| Compound | Space group | System | Theory | Remark | Smallest-magnitude principal value of the ⁹¹Zr hyperfine tensor [MHz] | Intermediate-magnitude principal value of the ⁹¹Zr hyperfine tensor [MHz] | ⁹¹Zr hyperfine interaction tensor eigenvalue of greatest magnitude [MHz] |
|---|---|---|---|---|---|---|---|
| monoclinic ZrO2 | P21/c | F on O's site next to interstitial F, charge +1, spin 1/2, on the O site with 3 Zr at a mean 2.09 Å, about C1 symmetry, nucleus: Zr with 6 O at 2.05 to 2.29 Å and 2 F at 2.25 to 2.30 Å, 2.29 Å from the atom with the most spin | hybrid DFT (HSE06) | the isotropic part is numerically unsure by about 3 MHz; the isotropic part lacks core polarization | 6.13 | 6.53 | 7.35 |